| compound | symmetry | case | method | remark | result |
|---|---|---|---|---|---|
| gaseous Ni(allyl)2⁻ | - | doublet, anion of: bis(allyl)nickel | ωB97X-D3(BJ) | - | shortest Ni-C distance (center to ligand) 1.984 Å; longest Ni-C distance (center to ligand) 2.201 Å; allyl-Ni-allyl angle 166 degrees |
| gaseous SnF2Cl⁻ | - | singlet, anion of: chlorodifluorotin | ωB97X-D3(BJ) | - | Sn-F distance (center to ligand) 1.994 Å; Sn-Cl distance 2.477 Å; Cl-Sn-F angle 96 degrees; F-Sn-F angle 95 degrees |
| pair of neutral C and Kr atoms in vacuum | - | lowest potential curve found, separated-atom asymptote set to zero | scalar-relativistic CCSD(T) | not checked against measurements | interaction energy (0.4 Å apart) 911.0 eV; interaction energy (0.45 Å apart) 659.4 eV; interaction energy (0.5 Å apart) 489.4 eV; interaction energy (0.6 Å apart) 289.0 eV; interaction energy (0.7 Å apart) 181.2 eV; interaction energy (0.8 Å apart) 115.0 eV |
| bixbyite In2O3 | Ia-3, cubic | vanadium-on-indium substitution, In site surrounded by 6 O atoms averaging 2.19 Å away, m_tot(q = +2) = 0 μB, m_tot(q = +1) = 1 μB | HSE06 + one-dimensional multiphonon theory | other routes probably dominate; such values missed their lab check badly, and real capture can be far faster | direct multiphonon capture cross-section at 300 K (electron capture at charge +2) 6.5e-17 cm²; direct multiphonon capture cross-section at 150 K (electron capture at charge +2) 1.5e-16 cm²; direct multiphonon capture cross-section at 450 K (electron capture at charge +2) 3.8e-17 cm²; direct multiphonon capture coefficient at 300 K (electron capture at charge +2) 1.6e-09 cm³/s; activation energy of the capture cross-section near 300 K (electron capture at charge +2) -0.03 eV |
| amorphous InGaZnO4 cooled from the melt at 270 K/ps | - | In atom (with a share of the trapped electrons; neighbours O at 2.11, 2.18 and 2.23 Å; nearest metal In at 2.80 Å; 3.6 Å from the defect) at interstitial H (charge -1; as a hydroxyl; nearest metals Ga at 2.3 Å, Ga at 2.8 Å, In at 3.3 Å, In at 3.3 Å and In at 3.6 Å) | LAK ΔSCF on r²SCAN geometries | not checked against measurements; a learned potential made the glass; metals trap two of the electrons, and in HSE06 such forms are almost never as stable as charge +1; without the cell's charged background, about 0.2 eV higher per unit of positive charge | core-level In 3d binding-energy shift (relative to its element's mean in the defect-free film) -0.60 eV |
| AlN(10-10) with all Al on-top sites singly occupied by NH2 and all N on-top sites by H | - | band of the N-H stretch of hydrogen-bonded NH bonded to three Al (one mode per cell) at the reacting site after the step N-H* + MoO2Cl2 → N-MoO2Cl* + HCl, 0.9 nm² supercell | DFT (PBEsol) | the product may have lower forms | harmonic wavenumber 2995 cm-1 |
| host O atom near the interface of a-HfO2 on a-InGa3Zn2O8 | - | 4.1 Å into the amorphous InGa3Zn2O8 from interface 1, total charge +1, reaction: O-H → H on another O, sought towards the channel's middle | HISS + transition-state theory with a kT/h prefactor | one path at one site in one model; not checked against measurements | log10 of the zero-point-corrected forward rate per second (at 125 °C) 10.4; log10 of the zero-point-corrected forward rate per second (at 400 °C) 11.6 |
| orthorhombic TiSi2 (titanium silicide) | Fddd, orthorhombic | dissolved Sn, rich conditions defined by equilibrium with the elemental solids or by vacancy formation energies falling to zero, other intermetallic or compound phases disregarded | DFT (r2SCAN) | not checked against measurements | equilibrium activation energy of diffusion as an interstitial, from its most stable site (Ti-rich) 4.79 eV; equilibrium activation energy of diffusion as an interstitial, from its most stable site (Si-rich) 3.99 eV |
| an extra Al atom in amorphous CaMgSi2O6 | - | charge +3, Fermi level at mid-gap, mean over cells' lowest sites | HSE06 on r²SCAN geometries | not checked against measurements; a learned potential made the glass | solution energy (against a free Al atom) -6.38 eV |
| orthorhombic Ca2MgPt2 intermetallic | Immm, orthorhombic | - | DFT (r2SCAN) | not checked against measurements | share of the Fermi surface area (open sheets) 99 %; share of the Fermi surface area (closed hole pockets) 1 % |
| Ge | - | tantalum interstitial defect | DD-RSH-CAM | an unsure finite-size correction; a lower state may be missing; spin-orbit coupling matters here, and is left out; less sure for a partly filled d or f shell; this method missed its lab check | transition level above valence band (+1/0) 0.51 eV; transition level below conduction band (+1/0) 0.20 eV |
| RuCl(CO)2* → Ru(CO)2* + Cl* step on ruthenium/silicon-terminated CsCl-type RuSi(110) | - | - | harmonic transition-state theory on r²SCAN+rVV10//rev-vdW-DF2 | the same calculation in rev-vdW-DF2 missed its lab check on barriers; the saddle is mainly another motion than the bond's breaking | log10 of the forward rate constant in s⁻¹ (200 °C) 9.0; log10 of the forward rate constant in s⁻¹ (300 °C) 9.7; log10 of the forward rate constant in s⁻¹ (400 °C) 10.2; log10 of the backward rate constant in s⁻¹ (300 °C, per site at unit coverages) 12.0 |
| Mg2Ru5B4 | Pbam | r2SCAN structure, axes c < a < b | DFT (r2SCAN) | - | product ρλ of resistivity and mean free path (constant mean free path, along a) 31.5 ×10⁻¹⁶ Ω m²; product ρλ of resistivity and mean free path (constant mean free path, along b) 18.5 ×10⁻¹⁶ Ω m²; product ρλ of resistivity and mean free path (constant mean free path, along c) 11.4 ×10⁻¹⁶ Ω m²; product ρλ of resistivity and mean free path (constant mean free path, from the conductivity's mean over directions) 17.3 ×10⁻¹⁶ Ω m² |
| gaseous Mo(CO)3(PH3)⁻ | - | doublet, anion of: tricarbonyl(phosphine)molybdenum | ωB97X-D3(BJ) | - | Hirshfeld charge on the Mo atom -0.02 e; least positive Hirshfeld charge on one carbonyl ligand -0.32 e; most positive Hirshfeld charge on one carbonyl ligand -0.30 e; Hirshfeld charge on the phosphine ligand -0.05 e; Hirshfeld spin population on the Mo atom 0.61; lowest Hirshfeld spin population on one carbonyl ligand 0.00 |
| WSi2 | I4/mmm | Ta migration by the vacancy mechanism, on W's site, paired with a vacancy of W | DFT (r2SCAN) | not checked against measurements; may not be converged with the cell's size; a structure wasn't relaxed in its final electronic state | solute-vacancy binding energy (positive if they attract) 0.03 eV |
| the reaction MoCl5* → MoCl4* + Cl* on Mo/N-terminated β-Mo2N(001) | - | - | r²SCAN+rVV10//rev-vdW-DF2 | this method puts whole depositions too far uphill; may include the slab's own magnetism | reaction energy (each species adsorbed separately) -1.10 eV |
| β-Si3N4(0001) with 6.0 NH2 and 6.0 NH per nm² | - | band of the skeletal bend at C bonded to Mo and O (mixed with the skeletal bend at Mo bonded to five C and N; the higher in wavenumber of 2 such; 2 modes per cell) at the reacting site after the step Mo(CO)6 → Mo(CO)5* + CO, 1.5 nm² cell | DFT (PBEsol) | not checked against measurements; the product may have lower forms | infrared intensity (per cell, field normal to the surface) 0.1 km/mol |
| amorphous HfO2 film surface with an areal OH density of 6.7/nm² | - | methoxo(methyl)bis(methylcyclopentadienyl)hafnium adsorbed on a full inhibitor layer of acetylacetone (enol) (bound by Hacac + OH* → C5H7O2* + H2O; 3.3 per nm²), cell footprint 1.19 nm², gas pressure set to 10 Pa | transition-state theory on r²SCAN+rVV10 | not checked against measurements; one patch of a glass that a learned potential made; with estimated vibrations | log10 of the equilibrium fractional coverage by the intact molecule, ignoring reactions (250 °C) -8.6 |
| bond-breaking step HCOOH* → CHOH* + O* on fluorine-precovered iridium (111), 11.6 F nm⁻² | - | 1.03 nm² surface supercell | r²SCAN+rVV10//rev-vdW-DF2 | not checked against measurements | reaction energy (each species adsorbed separately) 0.38 eV |
| clean AlAs(110) | - | band of the bend of AsH bonded to three Al (the higher in wavenumber of 2 such; one mode per cell) at the reacting site after the step AsH2C(CH3)3(g) → AsHC(CH3)3* + H* (at two bonded surface atoms (bare Al and bare As)), 1.4 nm² supercell | rev-vdW-DF2 | not checked against measurements; the product may have lower forms | infrared intensity (per cell, field normal to the surface) 0.0 km/mol |
| a-Ga2O3 | - | reaction Ga-O + H2O → Ga-OH + H-O of one molecule with one Ga-O bond, single typical site: bond length 1.84 Å, Ga under attack with 5 O neighbors, departing O with 3 Ga neighbors and angles to the bond of 99° and 129° | PBE0-D3(BJ) on r²SCAN+rVV10 geometries | barely checked against measurements; a learned potential made the glass; other bonds change too; probably about 0.2 eV too low, to judge by coupled cluster on molecules; the search is unsure in glasses with a metal; the attacked bond doesn't fully break | transition-state energy (relative to the free gas and the empty glass) 1.15 eV |
| the gas-phase dissociative electron attachment e⁻ + Ta(CF3)F4 → TaF4 + CF3⁻ | - | - | r²SCAN-D4//ωB97X-D3(BJ) | not checked against measurements | thermochemical threshold energy at 0 K 1.16 eV |
| anatase TiO2 | - | missing oxygen atom, most stable geometry for each charge state | hybrid DFT (HSE06) | not checked against measurements | lowest principal value of the elastic dipole (positive if it expands the crystal) (charge +2, Fermi level at the valence band top) 4.7 eV; middle principal value of the elastic dipole (positive if it expands the crystal) (charge +2, Fermi level at the valence band top) 12.4 eV; highest principal value of the elastic dipole (positive if it expands the crystal) (charge +2, Fermi level at the valence band top) 19.0 eV |
| CHCCHCCCHCHO/Ru(10-11) | - | - | rev-vdW-DF2 | this method missed its lab check | adsorption energy (negative if bound) -7.68 eV; formation energy (against CH4(g), H2O(g) and H2(g)) 6.06 eV |